the product complex of the gas-phase silylation ReCl5 + Si2H6 → Re(SiH3)Cl4 + SiH3Cl, triplet / ωB97X-V / length of the extra rhenium-hydrogen bond connecting the two reaction partners: 1.74 Å / Mayer bond order of the additional Re–H bond between the two reactants: 0.54 / length of the extra chlorine-silicon bond connecting the two reaction partners: 2.47 Å / Mayer bond order of the additional Cl–Si bond between the two reactants: 0.45 / Hirshfeld charge of the first reactant fragment: -0.38 e / integrated spin density on the atoms of reactant 1: 2.00